Simulation summary

lithiophilite (LiMnPO<sub>4</sub>)
functional: DFT-LDA
static ε<sub>r</sub>: 9.8